{"formula": "NiMnTa4", "sg": "I422", "xc": "DFT (r2SCAN)", "reflectivity (450 nm) [%]": 53, "reflectivity (550 nm) [%]": 57, "reflectivity (633 nm) [%]": 60, "reflectivity (650 nm) [%]": 60}
{"formula": "Ti5Nb2Rh", "sg": "Fmm2", "xc": "DFT (r2SCAN)", "dNN(Ti–Ti) [Å]": 2.69, "shortest Ti–Nb bond length [Å]": 2.71, "shortest Ti–Rh bond length [Å]": 2.76}